Simulation summary

| Compound | Symmetry | Functional | Remark | Result |
|---|---|---|---|---|
| B13C2Li | Imma | r2SCAN meta-GGA | - | electronic permittivity 6.67; ionic permittivity 6.24; refractive index 2.58; birefringence 0.102; reflectance below the gap 0.195; electronic polarisability 19.2 Å³ per formula unit |
| AsGe2P3Zn2 | C2 | HSE06 hybrid DFT | - | electronic permittivity 10.2; refractive index 3.20; birefringence 0.043; reflectance below the gap 0.274; electronic polarisability 29.5 Å³ per formula unit |
| Ti3SnO8 | P2 | HSE06 hybrid DFT | - | electronic permittivity 5.32; refractive index 2.31; birefringence 0.138; reflectance below the gap 0.156; electronic polarisability 18.0 Å³ per formula unit |
| AsCaMgPSr | Cmc2_1 | HSE06 hybrid DFT | - | electronic permittivity 7.17; refractive index 2.68; birefringence 0.037; reflectance below the gap 0.208; electronic polarisability 20.6 Å³ per formula unit |
| skutterudite iridium triphosphide | - | r2SCAN meta-GGA | - | electronic permittivity 12.8; ionic permittivity 3.09; refractive index 3.58; birefringence 0.000; reflectance below the gap 0.317; electronic polarisability 12.4 Å³ per formula unit |
| BaGa2O(BO3)2 | R32 | r2SCAN meta-GGA | has imaginary modes | electronic permittivity 2.56; refractive index 1.60; birefringence 0.038; reflectance below the gap 0.053; electronic polarisability 15.4 Å³ per formula unit; highest polar longitudinal frequency 1372 cm-1 |
| Ag2BaF8Hf | P2/m | r2SCAN meta-GGA | has imaginary modes | electronic permittivity 2.50; refractive index 1.58; birefringence 0.032; reflectance below the gap 0.051; electronic polarisability 15.5 Å³ per formula unit; highest polar longitudinal frequency 532 cm-1 |
| AgMg2GaTe4 | I-42m | r²SCAN and r²SCAN+rVV10 | - | electronic permittivity 6.75; ionic permittivity 2.14; refractive index 2.60; birefringence 0.054; reflectance below the gap 0.197; electronic polarisability 39.9 Å³ per formula unit |
| C2Cs2Pd | P-3m1 | HSE06 hybrid DFT | - | electronic permittivity 4.27; refractive index 2.07; birefringence 0.496; reflectance below the gap 0.121; electronic polarisability 18.4 Å³ per formula unit |
| rubidium pentafluoroantimonate(III) (Rb2SbF5) | Cmcm | HSE06 hybrid DFT | - | electronic permittivity 2.28; refractive index 1.51; birefringence 0.050; reflectance below the gap 0.041; electronic polarisability 10.6 Å³ per formula unit |
| potassium fluoroselenite (KSeO2F) | P2_1/m | HSE06 hybrid DFT | - | electronic permittivity 2.35; refractive index 1.53; birefringence 0.103; reflectance below the gap 0.044; electronic polarisability 6.79 Å³ per formula unit |
| Ba3InLaO6 | R-3c | HSE06 hybrid DFT | - | electronic permittivity 3.89; refractive index 1.97; birefringence 0.064; reflectance below the gap 0.107; electronic polarisability 22.9 Å³ per formula unit |
| BaBi2Mn2 | I4/mmm | HSE06 hybrid DFT | - | electronic permittivity 13.1; refractive index 3.61; birefringence 0.207; reflectance below the gap 0.321; electronic polarisability 28.0 Å³ per formula unit |
| AgFeP2O7 | P21/c | HSE06 hybrid DFT | - | electronic permittivity 3.30; refractive index 1.82; birefringence 0.024; reflectance below the gap 0.084; electronic polarisability 13.6 Å³ per formula unit |
| Sr2LaTaO6 | P21/c | HSE06 hybrid DFT | - | electronic permittivity 3.88; refractive index 1.97; birefringence 0.018; reflectance below the gap 0.107; electronic polarisability 17.6 Å³ per formula unit |
| lanthanum orthoantimonate (LaSbO4) | P2_1/c | r2SCAN meta-GGA | - | electronic permittivity 3.75; ionic permittivity 11.5; refractive index 1.94; birefringence 0.061; reflectance below the gap 0.102; electronic polarisability 10.2 Å³ per formula unit |
| Cu2O5Sr3 | Immm | HSE06 hybrid DFT | - | electronic permittivity 4.42; refractive index 2.10; birefringence 0.381; reflectance below the gap 0.126; electronic polarisability 17.7 Å³ per formula unit |
| FeSSb | P2_1/c | HSE06 hybrid DFT | - | electronic permittivity 19.3; refractive index 4.39; birefringence 0.629; reflectance below the gap 0.396; electronic polarisability 10.1 Å³ per formula unit |
| Ba6OSe3S2 | C2/m | HSE06 hybrid DFT | - | electronic permittivity 4.50; refractive index 2.12; birefringence 0.005; reflectance below the gap 0.129; electronic polarisability 49.7 Å³ per formula unit |
| AgSbS3 | R-3 | HSE06 hybrid DFT | - | electronic permittivity 8.39; refractive index 2.90; birefringence 0.609; reflectance below the gap 0.237; electronic polarisability 18.6 Å³ per formula unit |
| MnZrS3 | P21/m | HSE06 hybrid DFT | - | electronic permittivity 9.10; refractive index 3.02; birefringence 0.259; reflectance below the gap 0.252; electronic polarisability 16.4 Å³ per formula unit |
| As4F18Fe | P2_1/c | r²SCAN+U+rVV10 and HSE06 | - | electronic permittivity 2.11; ionic permittivity 2.83; refractive index 1.45; birefringence 0.006; reflectance below the gap 0.034; electronic polarisability 20.2 Å³ per formula unit |
| MgO12S3Zr | R3c | HSE06 hybrid DFT | - | electronic permittivity 2.45; refractive index 1.56; birefringence 0.018; reflectance below the gap 0.048; electronic polarisability 19.3 Å³ per formula unit |
| CuP2O6 | C2/c | HSE06 hybrid DFT | - | electronic permittivity 2.38; refractive index 1.54; birefringence 0.111; reflectance below the gap 0.046; electronic polarisability 9.75 Å³ per formula unit |